DFT results

formula	space group	method	result
FeO₆SnSr₂	P4/mmm	r2SCAN+U	n(Fe 3d) per atom summed over filled states 5.6; barycentre of the filled part of the Fe 3d band referenced to the Fermi energy -5.91 eV; n(Sn 5s) per atom summed over filled states 0.5; barycentre of the filled part of the Sn 5s band referenced to the Fermi energy -7.38 eV; n(Sn 5p) per atom summed over filled states 0.9; barycentre of the filled part of the Sn 5p band referenced to the Fermi energy -4.58 eV
Au₂GaMg₃Y₃	P-62m	r2SCAN	n(Y 4d) per atom summed over filled states 2.2; barycentre of the filled part of the Y 4d band referenced to the Fermi energy -1.99 eV; n(Au 5d) per atom summed over filled states 9.6; barycentre of the filled part of the Au 5d band referenced to the Fermi energy -5.08 eV; n(Ga 4s) per atom summed over filled states 1.5; barycentre of the filled part of the Ga 4s band referenced to the Fermi energy -6.50 eV
Ca4MgNi3Si8O24	C2	r2SCAN+U	n(Ni 3d) per atom summed over filled states 8.2; VBM-referenced center of mass of the occupied Ni 3d partial DOS -1.97 eV; n(Si 3p) per atom summed over filled states 0.9; VBM-referenced center of mass of the occupied Si 3p partial DOS -4.86 eV; n(O 2p) per atom summed over filled states 5.2; VBM-referenced center of mass of the occupied O 2p partial DOS -3.08 eV
In₃Pd₂Ru	P4/mmm	r2SCAN	n(Ru 4d) per atom summed over filled states 7.6; barycentre of the filled part of the Ru 4d band referenced to the Fermi energy -1.77 eV; n(Pd 4d) per atom summed over filled states 9.4; barycentre of the filled part of the Pd 4d band referenced to the Fermi energy -3.32 eV; n(In 5s) per atom summed over filled states 1.0; barycentre of the filled part of the In 5s band referenced to the Fermi energy -6.76 eV
EuGaSn	P6₃/mmc	r2SCAN	n(Ga 4p) per atom summed over filled states 2.0; barycentre of the filled part of the Ga 4p band referenced to the Fermi energy -3.34 eV; n(Sn 5s) per atom summed over filled states 1.2; barycentre of the filled part of the Sn 5s band referenced to the Fermi energy -7.87 eV; n(Sn 5p) per atom summed over filled states 2.7; barycentre of the filled part of the Sn 5p band referenced to the Fermi energy -2.76 eV
Rb₂Se₃	Cmc2₁	r2SCAN+rVV10	n(Rb 4p) per atom summed over filled states 6.0; VBM-referenced center of mass of the occupied Rb 4p partial DOS -10.82 eV; n(Se 4p) per atom summed over filled states 4.6; VBM-referenced center of mass of the occupied Se 4p partial DOS -2.21 eV
BHfIrRh₂	P4/mmm	r2SCAN	n(B 2p) per atom summed over filled states 2.5; barycentre of the filled part of the B 2p band referenced to the Fermi energy -5.75 eV
Mg₈N₆Zn	P6₃/mcm	r2SCAN	n(Zn 3d) per atom summed over filled states 9.9; VBM-referenced center of mass of the occupied Zn 3d partial DOS -5.65 eV; n(N 2p) per atom summed over filled states 5.0; VBM-referenced center of mass of the occupied N 2p partial DOS -2.06 eV
Cl₅Cs₃Mn	I4/mcm	r2SCAN+U+rVV10	n(Cs 5p) per atom summed over filled states 6.0; VBM-referenced center of mass of the occupied Cs 5p partial DOS -6.33 eV; n(Mn 3d) per atom summed over filled states 5.2; VBM-referenced center of mass of the occupied Mn 3d partial DOS -2.33 eV; n(Cl 3p) per atom summed over filled states 5.7; VBM-referenced center of mass of the occupied Cl 3p partial DOS -1.40 eV
Al₄Fe₂O₁₂Zn₃	C2/m	r2SCAN+U	n(O 2p) per atom summed over filled states 5.2; VBM-referenced center of mass of the occupied O 2p partial DOS -3.25 eV
HfK₃Np₂S₆	C2/m	r2SCAN+rVV10	n(K 3p) per atom summed over filled states 6.0; barycentre of the filled part of the K 3p band referenced to the Fermi energy -15.50 eV; n(Np 6d) per atom summed over filled states 2.1; n(Np 5f) per atom summed over filled states 4.1; barycentre of the filled part of the Np 5f band referenced to the Fermi energy -1.55 eV; n(Hf 5d) per atom summed over filled states 2.7
boron monosulfide (BS)	R3m	r2SCAN+rVV10	n(B 2p) per atom summed over filled states 2.4; n(S 3p) per atom summed over filled states 4.1; VBM-referenced center of mass of the occupied S 3p partial DOS -4.81 eV